| Formula | System | Functional | Remark | Result |
|---|---|---|---|---|
| AlI3 adsorbed on (110)-oriented, Al/Ir-terminated IrAl after prior adsorption of 9.8 F atoms per nm² | slab area 1.02 × 10⁻¹⁴ cm² per cell | optB88-vdW//rev-vdW-DF2 | the same calculation in rev-vdW-DF2 missed its lab check on clean surfaces; the surface itself rearranges; the layer rearranges into a higher form than its reference, and a lower one may exist; an adsorbate has partly split; it may split as it lands; a ligand has nearly left the adsorbed molecule; the layer has a lower arrangement that the search missed; the search may have missed a lower arrangement of the layer; may include a further rebuilding of the surface | chemisorption or physisorption energy (negative if bound) -3.28 eV |
| I adatom on Ru(0001) precovered with 5.9 Cl atoms per nm² | slab area 1.02 × 10⁻¹⁴ cm² per cell | rev-vdW-DF2 | this method missed its lab check on clean surfaces | chemisorption or physisorption energy (negative if bound) -3.06 eV; ΔE_ads relative to the clean surface (positive = weaker adsorption) 0.64 eV |
| SiCl4 adsorbed on the PF3-precovered Si-terminated Mo3Si(110) surface (3.7 PF3/nm²) | slab area 1.35 × 10⁻¹⁴ cm² per cell | RPBE//rev-vdW-DF2 | the same calculation in rev-vdW-DF2 missed its lab check on clean surfaces | chemisorption or physisorption energy (negative if bound) 0.40 eV; ΔE_ads relative to the clean surface (positive = weaker adsorption) 0.10 eV |
| MoCl5 adsorbed on OH/H2O-terminated GaN(0001), 3 OH and 1 H2O per 4 top Ga atoms | not dissociated, surface concentration 0.95E14 cm-2 | r2SCAN+rVV10 | not checked against measurements; the slab has an unscreened polarization field; the surface is metastable, as it has a lower form; at best metastable, as a reacted form is lower in r2SCAN+rVV10; a bond of the surface opens | E_slab+ads − E_slab − E_ads,free -1.80 eV |
| HfCp(NMe2)3 adsorbed on hydroxylated monoclinic HfO2(001), with 7.6 bridging OH per nm² | coverage 0.95 per nm², intact | rev-vdW-DF2//r2SCAN+rVV10 | not checked against measurements; partly dissociated, with a bond stretched by over 18%; at best metastable, as a reacted form is lower in r2SCAN+rVV10 | E_slab+ads − E_slab − E_ads,free -0.88 eV |
| Rh(hfac)(CO)2 adsorbed on Rh(111) precovered with 2.5 CH3 per nm² | 1.57 nm² cell, hfac: hexafluoroacetylacetonate | r2SCAN+rVV10//rev-vdW-DF2 | the same calculation in rev-vdW-DF2 missed its lab check on clean surfaces; the search may have missed a lower arrangement of the layer; the slab's lower magnetic state isn't used | chemisorption or physisorption energy (negative if bound) -4.26 eV; ΔE_ads relative to the clean surface (positive = weaker adsorption) -0.01 eV |
| RuF5 adsorbed on Al/Ru-terminated RuAl(110) | - | optB88-vdW//rev-vdW-DF2 | the same calculation in rev-vdW-DF2 missed its lab check | chemisorption or physisorption energy (negative if bound) -5.67 eV; reaction energy of formation from solid ruthenium, gaseous HF and gaseous H2 -1.66 eV |
| SiH2I2 adsorbed on Ru/Si-terminated CsCl-type RuSi(110) precovered with 12.3 O per nm² | 0.97 nm² cell | RPBE//rev-vdW-DF2 | the same calculation in rev-vdW-DF2 missed its lab check on clean surfaces; the surface itself rearranges; the layer rearranges into a lower form than its reference; it may split as it lands; the search may have missed a lower arrangement of the layer; may include a further rebuilding of the surface | chemisorption or physisorption energy (negative if bound) 0.34 eV |
| atomic N adsorbed on β-Si3N4(10-10) with 4.5 NH2 and 4.5 NH per nm² | coverage 0.76 per nm² | ωB97M-V//r2SCAN+rVV10 | not checked against measurements; at best metastable, as a reacted form is lower in r2SCAN+rVV10; a bond of the surface opens | E_slab+ads − E_slab − E_ads,free -1.43 eV; E_ads (vs. ½ N2) 3.57 eV |
| CO on the θ-CuAl2(101) surface terminated by Al and Cu | - | rev-vdW-DF2 | this method missed its lab check | chemisorption or physisorption energy (negative if bound) -0.70 eV; energy of formation from CH4(g), H2O(g) and H2(g) 2.05 eV |
| HI adsorbed on the silicon-terminated (112) face of tetragonal WSi2 already covered with 14.5 fluorine atoms per square nanometer | slab area 1.24 × 10⁻¹⁴ cm² per cell | RPBE//rev-vdW-DF2 | the same calculation in rev-vdW-DF2 missed its lab check on clean surfaces; the surface itself rearranges; the layer rearranges into a lower form than its reference; the layer has a lower arrangement that the search missed; may include a further rebuilding of the surface | chemisorption or physisorption energy (negative if bound) 0.07 eV |
| PH3/α-cristobalite SiO2(101) with 4.9 NH2 nm⁻² | not dissociated, surface concentration 0.61E14 cm-2 | HSE06-D3//r2SCAN+rVV10 | not checked against measurements; the surface is metastable, as it has a lower form | E_slab+ads − E_slab − E_ads,free -0.35 eV |
| Co(CH2CHCH2)(CO)3 adsorbed on the mixed cobalt/silicon-terminated (100) face of CoSi already covered with 5.1 CH3 species per square nanometer | slab area 1.56 × 10⁻¹⁴ cm² per cell | RPBE//rev-vdW-DF2 | the same calculation in rev-vdW-DF2 missed its lab check on clean surfaces | chemisorption or physisorption energy (negative if bound) 0.89 eV |
| Si(OEt)4 adsorbed on fluorinated bixbyite In2O3(111), with 3.4 bridging F per nm² | not dissociated, surface concentration 0.56E14 cm-2 | ωB97M-V//r2SCAN+rVV10 | not checked against measurements; a bond of the surface opens | E_slab+ads − E_slab − E_ads,free -2.26 eV |
| adsorbed AlClI2 on Al-terminated NiAl(100) | - | RPBE//rev-vdW-DF2 | the same calculation in rev-vdW-DF2 missed its lab check; some starts fell apart, so it may be short-lived | chemisorption or physisorption energy (negative if bound) -2.05 eV; E_form using solid Al and HCl, HI and H2 gases as references -4.79 eV |
| ZnEt2 adsorbed on Pt(111), with a quarter layer of O in fcc hollows (2×2) | not dissociated, surface concentration 0.94E14 cm-2 | r2SCAN+rVV10 | not checked against measurements; at best metastable, as a reacted form is lower in r2SCAN+rVV10 | E_slab+ads − E_slab − E_ads,free -1.18 eV |
| BCl3 on a c(2×2)-Cl/Cu(100) surface with half a monolayer of Cl in the fourfold hollows | not dissociated, surface concentration 0.99E14 cm-2 | vdW-DF2 | not checked against measurements | E_slab+ads − E_slab − E_ads,free -0.32 eV |
| GeH4 on an initially clean (110) surface of InP | not dissociated, surface concentration 0.68E14 cm-2 | rev-vdW-DF2//r2SCAN+rVV10 | the same calculation in r2SCAN+rVV10 missed its lab check | E_slab+ads − E_slab − E_ads,free -0.31 eV |
| W(CO)6 on the unpassivated (111) face of bixbyite-phase Y2O3 | not dissociated, surface concentration 0.52E14 cm-2 | ωB97M-V//r2SCAN+rVV10 | not checked against measurements | E_slab+ads − E_slab − E_ads,free -2.06 eV |
| N2H4 adsorbed on Mo(321) precovered with 7.2 Cl per nm² | 1.11 nm² cell | rev-vdW-DF2 | this method missed its lab check on clean surfaces | chemisorption or physisorption energy (negative if bound) -1.79 eV; ΔE_ads relative to the clean surface (positive = weaker adsorption) 0.08 eV |
| Al(CH3)3 adsorbed on the mixed aluminum/cobalt-terminated (110) face of CoAl already covered with 3.3 CH2CHCH2 species per square nanometer | slab area 0.91 × 10⁻¹⁴ cm² per cell | rev-vdW-DF2 | this method missed its lab check on clean surfaces | chemisorption or physisorption energy (negative if bound) -0.94 eV |
| TiCpCl3 adsorbed on Al-terminated γ-TiAl(110) precovered with 7.3 Cl per nm² | slab area 1.37 × 10⁻¹⁴ cm² per cell | rev-vdW-DF2 | this method missed its lab check on clean surfaces; the surface itself rearranges; the layer rearranges into a lower form than its reference; the search may have missed a lower arrangement of the layer; may include a further rebuilding of the surface; the layer is metastable | chemisorption or physisorption energy (negative if bound) -1.09 eV; ΔE_ads relative to the clean surface (positive = weaker adsorption) -0.16 eV |
| ClF3 adsorbed on Si(110), with one H on each top Si atom | coverage 0.80 per nm², intact | HSE06-D3//r2SCAN+rVV10 | not checked against measurements; at best metastable, as a reacted form is lower in r2SCAN+rVV10 | E_slab+ads − E_slab − E_ads,free -0.21 eV |
| atomic Cl adsorbed on Al-terminated Al3Ta(110) precovered with 17.2 Al per nm² | slab area 1.4 × 10⁻¹⁴ cm² per cell | r2SCAN+rVV10//rev-vdW-DF2 | the same calculation in rev-vdW-DF2 missed its lab check on clean surfaces | chemisorption or physisorption energy (negative if bound) -3.85 eV; ΔE_ads relative to the clean surface (positive = weaker adsorption) 0.07 eV |